r²SCAN run on Ba₃Ru₄Ga₄ [I4̄3m] finished: shear modulus = 26.1 GPa, modulus of elasticity in tension = 69.8 GPa, Poisson ratio (ν) = 0.34, calculated density = 7.33 g/cm^3, incompressibility K = 70.7 GPa, AU = 0.70
r²SCAN run on Fe₅Co₆Ga [Immm] finished: shear modulus = 117 GPa, modulus of elasticity in tension = 295 GPa, Poisson ratio (ν) = 0.26, calculated density = 8.47 g/cm^3, incompressibility K = 203 GPa, AU = 0.50
r²SCAN run on BaMg₄Ga₂ [Cmmm] finished: shear modulus = 28.2 GPa, modulus of elasticity in tension = 68.5 GPa, Poisson ratio (ν) = 0.22, calculated density = 3.56 g/cm^3, incompressibility K = 39.9 GPa, AU = 0.82
r2SCAN+rVV10 run on PbBi2S4 [Pnma] finished: shear modulus = 22.5 GPa, modulus of elasticity in tension = 55.1 GPa, Poisson ratio (ν) = 0.23, calculated density = 7.15 g/cm^3, incompressibility K = 25.9 GPa, AU = 1.9 [expt.: density 6.9 g/cm³ (galenobismutite), bulk modulus 43.9 GPa (galenobismutite, single crystal, single-crystal X-ray diffraction)]
r2SCAN+rVV10 run on kingite (Al₃(PO₄)₂F₃·7H₂O) finished: shear modulus = 33.0 GPa, modulus of elasticity in tension = 83.2 GPa, Poisson ratio (ν) = 0.26, calculated density = 2.41 g/cm^3, incompressibility K = 54.8 GPa, AU = 0.80
r²SCAN run on Sr₂Ta₂O₇ [Cmc2₁] finished: shear modulus = 74.9 GPa, modulus of elasticity in tension = 187 GPa, Poisson ratio (ν) = 0.25, calculated density = 7.00 g/cm^3, incompressibility K = 114 GPa, AU = 0.88
r²SCAN run on Sr₂Cu₂HfSe₅ [C2/m] finished: shear modulus = 26.8 GPa, modulus of elasticity in tension = 68.5 GPa, Poisson ratio (ν) = 0.28, calculated density = 6.21 g/cm^3, incompressibility K = 51.1 GPa, AU = 0.73
r2SCAN+rVV10 run on BaSr₈As₆ [R3̄] finished: shear modulus = 12.9 GPa, modulus of elasticity in tension = 33.4 GPa, Poisson ratio (ν) = 0.29, calculated density = 4.31 g/cm^3, incompressibility K = 14.6 GPa, AU = 16
r²SCAN run on BaMg₅Sn₂ [Immm] finished: shear modulus = 30.6 GPa, modulus of elasticity in tension = 73.0 GPa, Poisson ratio (ν) = 0.19, calculated density = 3.76 g/cm^3, incompressibility K = 39.5 GPa, AU = 0.14
r2SCAN+rVV10 run on GdOBr [P4/nmm] finished: shear modulus = 29.8 GPa, modulus of elasticity in tension = 71.6 GPa, Poisson ratio (ν) = 0.20, calculated density = 6.89 g/cm^3, incompressibility K = 24.9 GPa, AU = 4.0
r²SCAN run on SrY₄Mg₅ [P4/mmm] finished: shear modulus = 22.9 GPa, modulus of elasticity in tension = 57.1 GPa, Poisson ratio (ν) = 0.25, calculated density = 3.20 g/cm^3, incompressibility K = 37.6 GPa, AU = 2.1
r2SCAN+rVV10 run on C₃₀H₂₈Co₂N₆O₁₀ [P1̄] finished: shear modulus = 10.1 GPa, modulus of elasticity in tension = 26.8 GPa, Poisson ratio (ν) = 0.33, calculated density = 1.77 g/cm^3, incompressibility K = 22.1 GPa, AU = 4.5